single Ru adatom on a pseudomorphic Mo bilayer on Ru(0001) by r2SCAN+rVV10 (remark: this method missed its lab check on metal adatoms; a lower site may have been missed; the adatom is partly embedded, or the surface buckles under it; the added element's arrangement is assumed) → adsorption energy from the free atom (negative if bound) -5.884 eV
bare Si(100), with buckled dimers (p(2×2)), N atom (in C2H6N; bonded to 2 C, and to Si of the surface) of the adsorbed product of the step Ti(NMe2)4 → Ti(NMe2)3* + NMe2*, coverage 0.85 per nm² by PBEsol ΔSCF on r2SCAN+rVV10 geometries (remark: its lab check passed, but had no case like this; the product may have lower forms) → core-level N 1s binding energy (from the vacuum level of the adsorbate-free surface, calibrated to one measured line) 403.41 eV
amorphous InGaZnO4 with 6.9 OH/nm², band of the Zn-O stretch of OH bonded to two Zn (one mode per cell) at the reacting site after the step O-AlCl2* + H2O → O-AlCl(OH)* + HCl (earlier: AlCl3 monomer binds at O-H and loses Cl as HCl), cell area 1.2 nm² by r2SCAN+rVV10 (remark: one small patch, and a learned potential made the glass; noisy force constants; the product may have lower forms) → Cartesian force constant between the bond's two atoms (along the bond) 5.1 eV/Å²
magnesium aluminate spinel [No. 227], Ag incorporated on the Mg sublattice by HSE06 (remark: less sure for a partly filled d or f shell; the host's gap may be too narrow) → transition level above valence band (+2/+1) 0.41 eV, transition level below conduction band (+2/+1) 6.77 eV, transition level above valence band (+1/0) 1.26 eV, transition level below conduction band (+1/0) 5.92 eV, transition level above valence band (0/-1) 2.58 eV, transition level below conduction band (0/-1) 4.60 eV
tetragonal germania, Cu incorporated on the Ge sublattice, charge -2, spin 1/2, about C2h symmetry, nucleus: Cu with 6 O at 1.95 to 2.05 Å, part of the defect and with the most spin by PBEsol on HSE06 geometries (remark: not checked against measurements; the sign means little, as η is near 1) → quadrupole coupling eQVzz/h of ⁶³Cu -80.4 MHz
hydroxylated hexagonal La2O3(0001), with 10.0 OH per nm², band of the bend of OH bonded to three La (mixed with the bend of OH bonded to Hf and two La; the 3rd highest in wavenumber of 4 such; 6 modes per cell) at the reacting site before the step O-H* + O-HfCl3* → (O)2HfCl2* + HCl (earlier: HfCl4 binds at O-H and loses Cl as HCl), 1.2 nm² cell by rev-vdW-DF2 (remark: not checked against measurements; one of several forms of this termination) → infrared intensity (per cell, field normal to the surface) 8.0 km/mol
isolated slab with 6 metal-atom layers built from bulk P21/c Hf0.5Zr0.5O2 in the (-111) orientation, alternate hafnium and zirconium planes, bare faces, 1 calcium in place of hafnium and 1 oxygen vacancy per 44 Å² cell, dopants in the second cation layer by r2SCAN+rVV10 (remark: not checked against measurements; includes a move of the O vacancy to the surface) → solution energy (taking up rock-salt CaO and giving off monoclinic HfO2) 0.582 eV per Ca, change on doping in the vacuum-level step (face near the dopants minus far face) -0.72 eV
the aqueous cleavage of the Si-N bond of Si(NHSiH3)2(OH)-NHSiH3 (a cluster model of silicon nitride) by F⁻ with NH4⁺, 3 further explicit waters, etchant at 1 mol/L, its parts already together, associative path by PBE0-D3(BJ)/SMD//B3LYP-D4 (remark: this method missed its lab check) → Gibbs energy of the first transition state relative to the separated reactants (Si-F forms, 25 °C) 49.0 kJ/mol, Gibbs energy of the first intermediate relative to the separated reactants (adduct, 25 °C) 34.9 kJ/mol, Gibbs energy of the second transition state relative to the separated reactants (H transfer, 25 °C) 45.9 kJ/mol, Gibbs energy of the second intermediate relative to the separated reactants (adduct, 25 °C) 28.4 kJ/mol, Gibbs energy of the third transition state relative to the separated reactants (Si-N breaks, 25 °C) 31.2 kJ/mol